Computed values

Q: What does HSE06//r2SCAN+rVV10 give for the removal of one surface atom as Ge(g) on O adsorbed at 18.8 per nm² on Ge(100)-(2×1) with one H terminating each dimer atom (1.28 nm² supercell) (remark: not checked against measurements; a rebuilt layer, which a real surface needn't reach; an upper bound)?
A: The energy of removal at the most favourable site found, using surface ligands where any are needed is 5.48 eV.